[optB88-vdW] monoclinic Ba2SiSe5 in Cm: calculated band gap = 0.81 eV